N2S4Sc3Zr3 in P3m1, no. 156 was studied in r²SCAN, where its net magnetic moment equals 0.0 μB per atom.

F6K2NiPd in P4/mmm, no. 123 was studied in r2SCAN+U, where its formation energy equals -2.4 eV per atom.

Experimentally, Ba2S4Si (orthorhombic, Pnma) has a density of 3.93 g/cm³ (X-ray density). Within GGA-PBE, Ba2S4Si in P21/m, no. 11 is found to have a density of 3.67 g/cm³, an energy above competing phases of -50 meV/atom and a cohesive energy of 4.60 eV/atom.

Within r²SCAN, CoFe4Rh3 in Im-3m, no. 229 is found to have a formation energy of -0.2 eV per atom.

Within r2SCAN+U, Br4CrLa2O2 in P21, no. 4 is found to have a formation energy of -2.5 eV per atom.

Within GGA-PBE, Cu2EuGe2Li2 in R-3m, no. 166 is found to have a net magnetic moment of 0.9 μB per atom.

Within r2SCAN+U, MoO2 in Pbcn, no. 60 is found to have a net magnetic moment of 0.7 μB per atom.

CsO4TlW in P-3m1, no. 164 was studied in HSE06, where its volume equals 23 Å³ per atom.

Hf2La2O7 pyrochlore was studied in r2SCANh, where its volume equals 14 Å³ per atom.

Within r2SCAN fit to orders, CoLiS2Tl in Imma, no. 74 (transition: Néel) is found to have a mean-field Néel temperature by the fit to orders of 540 K, a Curie-Weiss temperature by the fit to orders of -605 K, a magnon bandwidth by the fit to orders of 85 meV and a magnon speed by the fit to orders of 35.6 km/s.

Within r²SCAN, Re5Tc3Zr4 in P-6m2, no. 187 is found to have a volume of 17 Å³ per atom.

Hg3AsTeBr in P3 was studied in r2SCAN+rVV10, where its formation energy equals -0.2 eV per atom.